Calculated properties

Within DFT (PBE), CaMgAsBr (Pmm2) is found to have a longest Ca bond length in the first coordination shell of 2.933 Å.

the gallium aluminum oxide GaAl3O6 (Cm, No. 8) was studied in DFT (PBEsol), where its average electron effective mass equals 0.35 m0.

Within DFT (PBE), the chromium molybdenum nitride CrMoN2 (P-3m1, No. 164) (+1% (10-10) biaxial strain) (remark: doubtful) is found to have a mean atomic volume of 9.3 Å^3/atom.

Within DFT (r2SCAN), Ge1 Mo2 Si5 W1 (Cm, No. 8) (ε_[010] = -1.2%, uniaxial) is found to have a mean atomic volume of 13.6 Å^3/atom.

Ga4 S1 Se1 Te2 (P3m1, No. 156) was studied in PBE+D3(BJ), where its direction-averaged hole mass mh (harmonic mean) equals 0.285 m0.

intermetallic ZrNbIr2 (Pm, No. 6) (lattice parameters set to ZrNbNi2 values) was studied in DFT-LDA, where its density of states within about 0.2 eV of the Fermi energy equals 0.585 states/eV per atom and its Fermi velocity averaged over the Fermi surface equals 4.474 10⁵ m/s.

Within DFT (r2SCAN), intermetallic Co3Pd (P-6m2, No. 187) (lattice parameters set to Co3Cu values) is found to have a magnetic moment of 1.44 μ_B/atom.

the cadmium zinc telluride CdZnTe2 (R3m, No. 160) ((0001) biaxial strain, ε∥ = +2%, ε⊥ = 0) was studied in PET-OMat-S (machine-learned potential), where its lowest optical phonon frequency at Γ (imaginary shown as negative) equals 34.06 1/cm.